Simulation summary

[PBEsol] Pt2Mo-type VNi2 (Immm), +0.8% (010) biaxial strain (remark: without LO-TO splitting): highest zone-center phonon = 275 cm-1
[DSH] rhombohedral Sc2SbAsO6 (R3m): calculated smallest direct gap = 6.296 eV
[HSE06] orthorhombic NbRuO4 (Cmmm) (remark: doubtful: the cells may be in different spin or electronic states, so their differences needn't come from the stated change): density of states within about 0.2 eV of the Fermi level = 0.253 states/eV per atom
[r2SCAN] tetragonal KAgC2 (P4/mmm): formation energy = 0.25 eV/atom
[r2SCAN] Cr2W (Fmmm): volume = 13.0 Å³/atom
[HSE06] rhombohedral NaAgYInI6 (R3): calculated band gap = 3.29 eV
[r2SCAN] trigonal Ta4VC2N3 (P3m1): resistivity from phonons at 300 K (in the basal plane) = 19.17 μΩ cm, electron-phonon coupling constant λ = 0.401, electrons' mean free path at 300 K = 4.496 nm
[r2SCAN+D3(BJ)] GeSiC2 (P-6m2), +1% uniaxial strain along [11-20], other dimensions held: energy relative to the unstrained cell = 2.207 meV/atom, uniaxial stress, positive in tension = 4.838 GPa
[r2SCAN+rVV10] tetragonal MnCo5Pd2 (I4/mmm): formation energy = -0.04 eV/atom
[HSE06] monoclinic RuCu2Al2 (Cm): calculated band gap = 0.00 eV
[TPSS] Cu2HfP2 (P-3m1) (remark: doubtful: it includes the strain energy of another functional's geometry): formation energy = -0.59 eV/atom
[PET-OMat-S (machine-learned potential)] orthorhombic Zn7S3Te4 (Imm2), strained +1.5% in shear between [001] and [100]: lowest optical phonon at the zone centre (negative if imaginary) = 36.13 cm⁻¹
[HSE06] tetragonal BeAl2SiN4 (I-42m): calculated band gap = 4.71 eV
[LDA] orthorhombic TiTaPdAl3 (Amm2): volume = 15.0 Å³/atom
[MACE-MPA-0 (machine-learned potential)] trigonal In3GaP4 (P3m1): formation energy = -0.25 eV/atom
[PBEsol] rhombohedral Na3VH6 (R-3), in the Na3CrH6 lattice: lowest optical phonon at the zone centre (negative if imaginary) = -93.54 cm⁻¹
[r2SCAN+D3(BJ)] Rb2Ag2ThO4 (C2/m): electron effective mass = 0.60 m_e
[HSE06] tetragonal BaEu4Cd (P4/mmm) (remark: doubtful: it relaxed to a cell whose proportions differ from the given one's by over 8%): volume = 47.4 Å³/atom
[r2SCAN+SOC] orthorhombic Hf2NbRh6Zn3 (Immm), -1.5% [010] uniaxial strain: calculated band gap = 0.00 eV
[MACE-MPA-0 (machine-learned potential)] monoclinic Lu6As2PSb3 (C2/m): formation energy = -1.24 eV/atom
[PBEsol] rhombohedral NaErPoTe (R-3m) (remark: not the ground state): formation energy = -1.10 eV/atom
[PBEsol] InSe (Pnnm): elastic Debye temperature = 195.8 K [experiment: InSe (hexagonal): Debye temperature = 190 K]
[r2SCAN] monoclinic Li2ThGeSe3S (Pm): electron effective mass = 0.81 m_e
[r2SCAN] tetragonal Lu4Ir2AgAuC2 (I4/mmm), strained +3.38% in shear between [100] and [001]: calculated band gap = 0.00 eV